Computed values

Task: estimate the GGA-PBEsol result for hexagonal TiPt₆Si₄ (space group P-6m2).
Answer: elastic stiffness constant C33 286.1 GPa, elastic stiffness constant C44 47.59 GPa, VRH Poisson's ratio 0.398, polycrystalline longitudinal sound velocity 4.607 km/s, polycrystalline shear wave velocity 1.895 km/s and Debye temperature from elastic constants 259.8 K

Task: estimate the GGA-PBEsol result for Ba8P4SO (space group C2/m) (remark: doubtful).
Answer: ⟨ε∞⟩ 8.649 and polarization-averaged long-wavelength refractive index 2.941

Task: estimate the PBEsol+U result for tetragonal Cu₂TlAlS₄ (space group I-42m) (remark: without LO-TO splitting).
Answer: highest optical phonon frequency at Γ 455 cm-1

Task: estimate the MACE-MPA-0 (machine-learned potential) result for hexagonal MgYAl (space group P6₃/mmc).
Answer: volume per atom 23.4 Å^3/atom

Task: estimate the r²SCAN+SOC result for triclinic InCdBiBr₅Cl (space group P1).
Answer: volume per atom 35.5 Å^3/atom

Q: What does LDA (VWN) give for orthorhombic scandium digermanide (space group Cmcm)?
A: The density of electronic states g(E) within roughly 0.2 eV on either side of the Fermi level is 0.420 states/eV per atom.

Task: estimate the DFT-LDA result for trigonal MoSiC₂ (space group P3m1).
Answer: volume per atom 11.2 Å^3/atom

Task: estimate the GGA-PBEsol result for orthorhombic Ca₂RhAgGa (space group Imm2).
Answer: enthalpy of formation -0.49 eV per atom